Calculated properties

formula & symmetry & system & functional & total iron spin population [electrons] & total gallium spin population [electrons] & total germanium spin population [electrons] & total nitrogen spin population [electrons] \\
\hline
wurtzite GaN & P63mc & Fe on Ga's site next to Ge on Ga's site, charge 0, spin 2, about C1 symmetry & PBEsol on HSE06 geometries & 3.43 & 0.10 & 0.01 & 0.46 \\